DFT results

compound & space group & theory & result \\
\hline
orthorhombic Sr₂RhPdSn₄ & Amm2 & DFT-r2SCAN & volume 25.0 Å³ per atom \\
triclinic C₁₂H₁₄N₂NiO₈ & P-1 & r2SCAN+rVV10 & mean Bader basin volume (N) 12.6 Å³; mean Bader basin volume (H) 3.4 Å³; mean Bader basin volume (Ni) 8.9 Å³; mean Bader basin volume (C) 9.1 Å³; mean Bader basin volume (O) 16.7 Å³ \\
monoclinic CsCr₅Te₈ & C2/m & r2SCAN+rVV10 & mean Bader charge (Cs) 0.78 e; mean Bader charge (Cr) 1.00 e; mean Bader charge (Te) -0.72 e \\
monoclinic Sc₆TeSe₅ & C2/m & DFT-r2SCAN & formation energy -1.71 eV per atom \\